Simulation summary

formula	symmetry	functional	formation energy from the elements [eV per atom]
Y3CuS	Pnma	DFT-r2SCAN	-0.96
RhSbTe	P213	DFT-r2SCAN	-0.56
Cs5Eu2F13	C2/m	DFT-r2SCAN	-3.10
KSr2GaO4	Cmcm	DFT-r2SCAN	-2.45
Mn2VSi	Fm-3m	DFT-r2SCAN	-0.40
MoSeI	F-43m	DFT-r2SCAN	-0.59
Tl2Fe2O7	R-3m	r2SCAN+U	-1.07
Pt2Cu3Au2	C2/m	DFT-r2SCAN	-0.06